First-principles data

GGA-PBEsol gives Na2HgSiSe4 (I-42m) a ΔE_f of -0.7 eV atom⁻¹.

GAM gives Ni6InSn (P-6m2) a ΔE_f of -0.2 eV atom⁻¹.